Nb (Im-3m), diffusion of interstitial Si by optB86b-vdW on r2SCAN geometries (remark: the same calculation in r2SCAN missed its lab check) → highest saddle-point energy relative to the substitutional solute 3.04 eV
Zr (P6_3/mmc), diffusion of interstitial Ru by r2SCAN meta-GGA (remark: this method missed its lab check) → highest saddle-point energy relative to the substitutional solute 0.81 eV
Ta (P4_2/mnm), diffusion of interstitial Cu by RPBE on r2SCAN geometries (remark: the same calculation in r2SCAN missed its lab check) → highest saddle-point energy relative to the substitutional solute 3.01 eV